Calculated properties

MVS gives WVTa2N4 [No. 156] ((0001) biaxial strain, ε = -2.4%) a density of states within about 0.2 eV of the Fermi energy of 0.220 states/eV per atom.

DFT-r2SCAN predicts that Pt7Pd [Fm-3m] (+2.25% biaxial strain in the (001) plane, other dimensions held) has a computed energy band gap of 0.0 eV.